DFT results

formula; system; theory; remark; ¹¹⁵In NMR quadrupolar coupling parameter C_Q [MHz]; electric field gradient asymmetry parameter
In-Zn-O in the amorphous phase (In:Zn at. ratio 2:1); "In atom (bonded to 5 O; 2.74 Å from the defect) at interstitial H (charge -1; as a hydroxyl; nearest metals Zn at 2.1 Å, Zn at 2.4 Å, In at 2.7 Å, In at 2.8 Å and In at 2.9 Å)"; r2SCAN meta-GGA; "such values missed their lab check, which had only other elements; a learned potential made the glass; it may ionize in a larger cell; metals trap two of the electrons, and in HSE06 such forms are almost never as stable as charge +1"; -243; 0.41
amorphous In-Ga oxide (In:Ga = 2:1); "In atom (bonded to 6 O; 2.71 Å from the defect) at interstitial H (charge -1; as a hydroxyl; nearest metals Ga at 2.4 Å, In at 2.5 Å, In at 2.7 Å, In at 2.9 Å and In at 3.0 Å)"; r2SCAN meta-GGA; "such values missed their lab check, which had only other elements; a learned potential made the glass; the structure isn't a minimum in HSE06; it may ionize in a larger cell; metals trap two of the electrons, and in HSE06 such forms are almost never as stable as charge +1"; 343; 0.30